Computed values

KLaSe2 [R-3m] was studied in DFT-PBEsol, where its volume per atom equals 31 Å³ per atom.
Within DFT-PBEsol, A15 Cr3Ru is found to have a Poisson's ratio (Voigt–Reuss–Hill average) of 0.327, a longitudinal wave velocity of the polycrystalline aggregate of 7.029 km/s, a polycrystalline transverse sound velocity of 3.564 km/s and a Debye characteristic temperature from elastic data of 520.4 K.